compound  space group  theory  result
Cr5S8  C2/m  r2SCAN  plasma energy 1.23 eV; root-mean-square Fermi velocity 2.33 ×10⁵ m/s; product of resistivity and mean free path 79.6 ×10⁻¹⁶ Ω m²; minimum plasma frequency 0.78 eV; maximum plasma frequency 1.47 eV; ρλ product along the best axis 58.7 ×10⁻¹⁶ Ω m²
Y4Ni3Pt  Pm  r2SCAN  plasma energy 3.47 eV; root-mean-square Fermi velocity 3.63 ×10⁵ m/s; product of resistivity and mean free path 16.0 ×10⁻¹⁶ Ω m²; minimum plasma frequency 2.63 eV; maximum plasma frequency 3.95 eV; ρλ product along the best axis 12.8 ×10⁻¹⁶ Ω m²
KTlCu2Cl6  R-3  r2SCAN+rVV10 shifted to the HSE06 gap  index of refraction at 589 nm for light polarized perpendicular to the c-axis 3.23; refractive index at 589 nm for light polarized along c 2.38
BaCaCuTe3  Cmcm  r2SCAN+rVV10  R at λ = 450 nm 22 %; R at λ = 550 nm 17 %; R at λ = 633 nm 11 %; R at λ = 650 nm 10 %
Rb2Cu(CO3)2  C2/m  r2SCAN+U  absolute value of eQV_zz/h at the copper nucleus 39.3 MHz; max. NQR freq. (Cu) 19.6 MHz; EFG tensor eigenvalue V_zz for C 2.99 ×10²¹ V/m²; C quadrupolar asymmetry parameter η_Q 0.39
Li3Cr2PuS6  C2/m  HSE06  computed lowest direct bandgap 1.88 eV
Co3InB  Pm-3m  r2SCAN  B_0 182 GPa
ScPd2ZnGa2  P-3m1  r2SCAN  ρλ product along the least favorable axis 12.0 ×10⁻¹⁶ Ω m²